Calculated properties

According to PET-MAD-S 1.6 (machine-learned potential), Ti4S5Se3 [P3m1, trigonal] (P3m1 configuration, 10% heteroatomic pairs) (remark: doubtful: it includes the strain energy of another functional's geometry) has an E − E(P3m1 order, 25% unlike pairs) of 0.835 meV/atom.
According to HSE06, TiSiC2 [P3m1, trigonal] (P3m1 configuration, 12% heteroatomic pairs) (remark: doubtful: it includes the strain energy of another functional's geometry) has an E − E(P3m1 order, 25% unlike pairs) of -28.61 meV/atom.
According to GFN1-xTB (tight binding), InGaP2 (indium gallium phosphide) [P3m1, trigonal] (P3m1 configuration, 38% heteroatomic pairs) has an E − E(P3m1 order, 25% unlike pairs) of -13.14 meV/atom.
At the PBEsol level, TaSiC2 [P3m1] (P3m1 order with 12% unlike pairs) shows an E − E(P3m1 order, 25% unlike pairs) of -47.10 meV/atom.